Calculated properties

Pb2AlTaO6 (Fm-3m) by GAM -> mean electronic dielectric constant ε∞ 6.138, long-wavelength index of refraction (isotropic average) 2.478, birefringence Δn (ne − no) 0.000
Au₂Cs₄PSb (Amm2, #38) by HSE06 -> formation enthalpy -0.52 eV per atom
H₂ILa (R-3m, #166), under +4.5% shear between [11-20] and [1-100] by PET-MAD-S 1.6+D3(BJ) (machine-learned potential) -> lowest Γ-point phonon frequency excluding acoustic modes (imaginary reported as negative) 33.62 cm-1
La₂O₉SiTi₂ (C2/m, #12) by PBEsol -> formation enthalpy -3.31 eV per atom
AuBa₂Cu (R3m, #160), uniaxial ε_[1-100] = +2.4%, ε⊥ = 0 by PBEsol -> theoretical Eg 0.00 eV
CoLaNiP₂ (I-4m2, #119), biaxial ε∥ = -1%, (001) plane by HSE06 -> theoretical Eg 0.00 eV
ordered Mg₀.₇₅Hg₀.₂₅Se (P-43m, #215) by PET-MAD-S 1.6 (machine-learned potential) -> average volume per atom 27.2 Å3/atom
HfS₂ (Fd-3m, #227) by r²SCAN -> average volume per atom 23.0 Å3/atom
AsClHg₃I₂ (Pm, #6) by PBEsol -> modulus of rigidity (Hill average) 6.89 GPa, E_Hill 18.02 GPa, Voigt-Reuss-Hill Poisson ratio ν_VRH 0.307, polycrystalline longitudinal sound velocity 1.872 km s⁻¹, transverse elastic wave velocity in the polycrystal 0.987 km s⁻¹
AuNiTe2 (R-3m) by r2SCAN+rVV10 -> average volume per atom 20.9 Å3/atom
AgCsF₅ (C2/m, #12) by WC -> N(E) within ~0.2 eV of EF 0.073 states/eV per atom
InAlSe2 (C2/c) by PBEsol -> lowest Γ-point phonon frequency excluding acoustic modes (imaginary reported as negative) -33.87 cm-1